Computed values

[r2SCAN on r2SCAN+rVV10 geometries] clean Ir(111) surface, surface Ir atom (bonded to 9 Ir, and to Cl and Si of the adsorbate; 0.1 Å above the adsorbate-free surface's top heavy atom) beside reacted SiHCl3 (split into Cl2Si (on Ir), H (on Ir) and Cl (on Ir)), coverage 0.98 × 10¹⁴ cm⁻² (remark: other products may be lower): Ir Bader charge (ground state) = 0.03 e, Bader charge on Ir in the core-hole state, including the charge of the hole = -0.12 e
[r2SCAN] an extra Ir atom in organosilicate glass (SiCOH) with two methyl groups to three Si, charge +1, mean over cells (remark: the glass is a bond-switching model; a saddle is unconfirmed): QTAIM charge of Ir at the transition state of migration = 0.41 e, total magnetisation at the diffusion saddle point = 0 μB, minimum Ir–neighbour separation at the saddle point of the migration path = 1.56 Å, network deformation energy of the glass in the activated state of the diffusion hop = 6.37 eV
[r2SCAN] ruthenium (space group P63/mmc), Ir substituting for Ru at the (10-11) coherent twin boundary: q_Bader(Ir), tighter site in the fault plane = -0.43 e, d_NN(Ir), tighter site in the fault plane = 2.549 Å, Bader charge of Ir far from the fault = -0.43 e, shortest interatomic distance to Ir at a site far from the fault = 2.653 Å, V_rel (far from the fault) = 0.7 Å3
[r2SCAN] rhodium (space group Fm-3m), substitutional Ir: net Bader charge of iridium = -0.15 e, local magnetic moment on Ir = 0.0 μB, relaxation volume = 0.5 Å3, shortest Ir-Rh interatomic distance = 2.68 Å